Calculated properties

## Si(001)-(2×1) with SB steps having rebonded edges and H passivation away from the reaction site, reaction SiH2Cl2(g) → SiH2Cl* + Cl* (dissociative adsorption) at two neighbouring rebonded atoms at a step's foot (bare Ge and bare Ge), 4.73 nm² cell
HSE06-D3(BJ)//r²SCAN+rVV10 results
remark: r2SCAN+rVV10 missed its lab check on barriers
activation barrier relative to the adsorbed state: 0.17 eV
ETS relative to separated reactants: -0.43 eV
reverse reaction barrier: 1.67 eV

## indium gallium oxide (amorphous, 1 In per 1 Ga), In atom (bonded to 5 O; 3.21 Å from the defect) at an O vacancy (charge +2; the missing O was bonded to 2 In and 1 Ga; nearest metals In at 2.1 Å, Ga at 2.5 Å, In at 2.6 Å, In at 3.2 Å and In at 3.3 Å)
HSE06 on r²SCAN geometries results
remark: such values missed their lab check, which had only other elements; a learned potential made the glass; includes a lasting rearrangement of the glass
¹¹⁵In C_Q: 278 MHz

## substitutional fluorine impurity (F_O) in amorphous In-Ga-Zn-O of composition In:Ga:Zn = 4:2:3, at an O site originally bonded to Ga at 1.82 Å, Zn at 1.97 Å, Zn at 2.02 Å, In at 2.26 Å
DFT-HSE06 results
remark: a learned potential made the glass; not checked against measurements; one site in one model
trap depth Ec − Et (+/-): -0.91 eV

## gas-phase bond fission of MoF2(NH2) yielding MoF(NH2) + F
CCSD(T)//ωB97X-D3(BJ) results
remark: not checked against measurements
bond dissociation energy at 0 K: 5.47 eV

## the gas-phase dissociation W(CO)3 → W(CO)2 + CO
B2GP-PLYP-D3(BJ)//ωB97X-D3(BJ) results
remark: not checked against measurements
bond dissociation energy at 0 K: 3.03 eV

## diamond cubic Si, (As_Si + Cl_i) complex, charge 0, Cs symmetry, atom: the defect's Cl, with 1 Si as neighbours
DFT-r2SCAN results
largest wavenumber from the one-atom partial Hessian (rest of the lattice frozen): 419 cm-1
Einstein wavenumber along the intermediate principal axis (all other atoms fixed): 115 cm-1
single-atom vibrational frequency in the softest direction with all other atoms frozen: 61 cm-1

## gas-phase dissociative electron attachment e⁻ + MoO2Cl(OiPr) → MoO2(OiPr) + Cl⁻
ωB97M-V//ωB97X-D3(BJ) results
remark: not checked against measurements
thermochemical onset at 0 K: 0.64 eV

## bare cubic TaN(100), distorted, surface N atom (bonded to 5 Ta, and to Mo of the adsorbate; 0.5 Å below the adsorbate-free surface's top heavy atom) beside reacted MoF6 (split into F5Mo (on N and Ta) and F (on Ta)), coverage 0.65 per nm²
RPBE ΔSCF on r²SCAN+rVV10 geometries results
remark: its lab check passed, but had no case like this; the thin slab distorts; the surface is metastable, as it has a lower form; the slab is probably too thin, so it may be 0.4 eV off; other products may be lower
N 1s binding energy (referenced to the Fermi level, calibrated to one measured line): 398.01 eV
N 1s chemical shift referenced to the substrate's own N 1s line: -0.44 eV

## BN [F-43m], twin lamella three spacings thick on (111), both faces together
LDA on r²SCAN geometries results
remark: not checked against measurements
fault energy per unit area: 167 mJ/m²

## hydroxylated (-111) surface of monoclinic HfO2 with 2.3 terminal OH/nm² and 2.3 bridging OH/nm², band of the Zn-O stretch of O bonded to two Hf and Zn (mixed with the motion of the slab's own bonds; 2 modes per cell) at the reacting site after the step O-H* + ZnEt2 → O-ZnEt* + C2H6, 1.3 nm² cell
rev-vdW-DF2 results
remark: the product may have lower forms
mean length of the bonds involved in the stretch: 1.894 angstrom

## surface step RuCl2(CO)3* + Al* → RuCl(CO)3* + AlCl* on the (0001) face of ruthenium
rev-vdW-DF2 results
ruthenium-chlorine distance in the activated complex (bond being broken): 3.37 angstrom
d(Cl–Al) at the transition state for the incipient bond: 2.69 angstrom
abs(ν_imag) at the TS, rigid slab: 110 cm-1
net Bader charge on the adsorbate in the activated complex: -0.19 e
ZPE correction to the forward barrier: -0.01 eV

## GeSi3 [#115], N_i, an ordered alloy
r²SCAN with HSE06 band edges results
remark: a lower state may be missing; this method missed its lab check
trap level Et − Ev (+/0): 0.12 eV
trap depth Ec − Et (+/0): 0.80 eV
trap level Et − Ev (0/-): 0.73 eV
trap depth Ec − Et (0/-): 0.19 eV

## methylated a-SiO2 (SiOCH model) with 2.8 Si-CH3 and 1.4 OH per nm², (dimethylamino)dimethyl(octyl)silane adsorbed, 2.90 nm² cell
transition-state theory on HSE06-D3(BJ)//r²SCAN+rVV10 results
remark: not checked against measurements; one patch of a glass that a learned potential made; the slab may have a lower form
activation energy of non-dissociative desorption at 250 °C (Arrhenius): 1.11 eV
log10 of the rate constant for non-dissociative desorption in s⁻¹ at 150 °C: 7.7
log10 of the rate constant for non-dissociative desorption in s⁻¹ at 250 °C: 10.2
log10 of the rate constant for non-dissociative desorption in s⁻¹ at 350 °C: 11.9
log10 of the rate constant for non-dissociative desorption in s⁻¹ at 450 °C: 13.2

## amorphous Al2O3 with 7.2 F/nm², reaction Al* + 3 F* + HNMe2(g) → Al vacancy + AlF2(NMe2)(g) + HF(g) at a top Al atom (originally bonded to 2 O and 2 F), 1.11 nm² cell
r²SCAN+rVV10 results
remark: this method missed its lab check on which materials etch; one patch of a glass that a learned potential made; the surface is metastable, as it has a lower form
net reaction energy per atom removed: 4.21 eV

## H2SO4-assisted Si(NHSiH3)2F-NHSiH3 + H2O reaction (aqueous Si–N cleavage, silicon nitride cluster model), 3 further explicit waters, etchant at 1 mol/L, its parts already together, associative path
r²SCAN-D4/SMD//B3LYP-D4 results
remark: this method missed its lab check; the change with temperature is unreliable; ωB97M-V's Si-N barriers are far below those from measured etch rates
log10 of the per-bond transition state theory rate in s⁻¹ at 80 °C with 1 M preformed etchant complex: 3.7
log10 of the per-bond transition state theory rate in s⁻¹ at 160 °C with 1 M preformed etchant complex: 4.7

## fluorinated bixbyite In2O3(111), F areal density 3.4 × 10¹⁴ cm⁻², reaction In(C2H5)* + 2 F* → In vacancy + InF2(C2H5)(g) at a top In atom (originally bonded to 3 O and 3 F), 1.78 nm² cell
ωB97M-V//r²SCAN+rVV10 results
remark: not checked against measurements; a state may be metastable
desorption energy of the volatile etch product: 5.08 eV

## beta-Ga2O3 [C2/m], Mn on Ga's site, charge +1, spin 3/2, on the Ga site with 6 O at a mean 2.00 Å, about Cs symmetry, nucleus: O with 2 Ga at 1.87 to 2.00 Å and 1 Mn at 1.88 Å, 1.88 Å from the atom with the most spin, mean of 2 alike
PBEsol on HSE06 geometries results
Fermi contact hyperfine coupling a_iso of ¹⁷O: -0.96 MHz
oxygen-17 anisotropic hyperfine constant b, defined by A∥ = a + 2b: 3.63 MHz
¹⁷O nuclear quadrupole coupling e²Qq/h: 5.32 MHz
Voronoi spin population of the atom: 0.059 electrons

## the second intermediate in the aqueous cleavage of the Si-N bond of Si(NHSiH3)2(OH)-NHSiH3 (a cluster model of silicon nitride) by NH2OH (by its O), 3 further explicit waters, etchant at 1 mol/L, associative path; at this point: adduct
ωB97M-V/SMD//B3LYP-D4 results
WBI of the Si–N bond to the leaving group: 0.75
IAO charge on the central Si atom: 1.74 e
IAO partial charge of the leaving nitrogen atom: -1.18 e

## amorphous SiOCN with 11% H (modelled as Si40O40N18C10H14), reaction Si-N + HF → Si-F + H-N of one molecule with one Si-N bond, at one 1.73 Å bond picked for a low transition state, with the attacked Si bonded to 2 O, 1 N and 1 C, and the leaving N to 3 Si at angles of 107° and 135° to the bond
r²SCAN+rVV10 results
remark: the glass is a bond-switching model; the highest of 2 saddles; rough, as the saddle's unstable mode wasn't resolved; the attacked bond doesn't fully break
ΔZPE‡ relative to the separated gas molecule and glass host: 0.11 eV

## bare bixbyite Y2O3(111), reaction Y* + BF3(g) → [1 B in Y's place]* + YF3(g) at a top Y atom (originally bonded to 5 O), 1.94 nm² cell
RPBE//r²SCAN+rVV10 results
remark: not checked against measurements
conversion energy ΔE_conv: 1.76 eV

## a-Si2N2O (NH2: 1.7 nm⁻², OH: 3.4 nm⁻², NH: 3.4 nm⁻²), reaction N-H* + SiCl4 → N-SiCl3* + HCl, 1.18 nm² cell
r²SCAN+rVV10 results
remark: not checked against measurements; its edge-sharing tetrahedra may be unusually reactive; one patch of a glass that a learned potential made; the slab has a lower form
reaction energy between isolated reactants and isolated products: -0.10 eV

## an extra Cu atom in amorphous SiOCN with 11% H, charge 0, mean over cells
DFT-r2SCAN results
remark: the glass is a bond-switching model
Bader charge of Cu at the highest-energy point of the migration path: 0.23 e
saddle-point net spin moment for migration: 1 μB
shortest interatomic distance to Cu at the migration transition state: 1.99 angstrom
glass strain energy at the top of the migration barrier: 0.79 eV

## substitutional defect Ag_Sn in an unsupported SnO sheet one monolayer thick
r²SCAN+rVV10 + SOC results
remark: an unsure charge correction; such values missed their lab check
trap level Et − Ev (2+/+): -0.95 eV
trap depth Ec − Et (2+/+): 4.36 eV
vacuum-referenced (+2/+1) charge transition level: -6.81 eV

## gaseous Al(EtCp)(CH3)2
ωB97X-D3(BJ) results
magnitude of the dipole moment: 1.22 D